Calculated properties

SG4 predicts that PbGe$_3$Te$_{12}$ in No. 139 has a density of states within about 0.4 eV of the Fermi energy of 0.415 states/eV per atom.
r2SCAN+SOC predicts that a Pb$_\text{In}$ center (site 2 of 3) in SnIn$_3$Cu$_4$ in No. 25 (1/12 substitution) has a density of states within about 0.4 eV of the Fermi energy of 0.306 states/eV per atom.
DFT-r2SCAN gives Bi$_2$Pt in No. 164 a density of states within about 0.4 eV of the Fermi energy of 0.548 states/eV per atom.
DFT-PBEsol predicts that CuAlSe2 in R3m has a density of states within about 0.4 eV of the Fermi energy of 0.117 states/eV per atom.
SG4 gives Hf substituting for Zr (6-fold site) in Zr3W3Al2C4 in P-3m1 (1 in 12) a density of states within about 0.4 eV of the Fermi energy of 0.368 states/eV per atom.
r2SCAN+D3(BJ) predicts that Pt$_2$IrMo$_3$ in No. 10 has a density of states within about 0.4 eV of the Fermi energy of 0.543 states/eV per atom.
DFT-HSE06 gives Al$_8$Zr$_3$Y in No. 160 a density of states within about 0.4 eV of the Fermi energy of 0.299 states/eV per atom.
DFT-r2SCAN gives a neutral Te$_\text{Se}$ center (site 3 of 6) in W$_3$NbSe$_6$Te$_2$ in No. 6 (24-site supercell) (remark: doubtful: the cells may differ in a second way, such as a distortion that only some of them made, so their differences needn't come from the stated change) a density of states within about 0.4 eV of the Fermi energy of 0.265 states/eV per atom.
DFT-r2SCAN gives a Ta$_\text{Nb}$ center (site 2 of 2) in a sheet of Mo$_3$Nb$_2$Se$_{10}$ (1/4 substitution) a density of states within about 0.4 eV of the Fermi energy of 0.318 states/eV per atom.
r2SCAN+rVV10 gives ordered Ba$_{0.5}$Sr$_{0.5}$Hg$_2$ in No. 216 a density of states within about 0.4 eV of the Fermi energy of 0.664 states/eV per atom.
r2SCAN+D3(BJ) predicts that ordered Ta$_{0.5}$Nb$_{0.5}$Mo$_{0.5}$W$_{0.5}$Se$_4$ in No. 6 (remark: doubtful: the cells may differ in a second way, such as a distortion that only some of them made, so their differences needn't come from the stated change) has a density of states within about 0.4 eV of the Fermi energy of 0.355 states/eV per atom and a formation energy referenced to the Pm phases of Nb$_2$MoWSe$_8$ and Ta$_2$MoWSe$_8$ of -1.483 meV/atom.
DFT-HSE06 gives TiMo3S2Te6 in P3m1 a density of states within about 0.4 eV of the Fermi energy of 0.136 states/eV per atom.